Computed values

crystal	case	method	remark	+2/0 CTL referenced to the VBM of amorphous InGaZnO4 [eV]
near-interfacial V_O in model 2 of an amorphous SiO2/InGaZnO4 bilayer, both layers amorphous	at a depth of 5.7 Å in amorphous SiO2 from interface 2, 2-fold coordinated by Si	TASK	one site in one model; the same calculation in HSE06 missed its lab check	1.92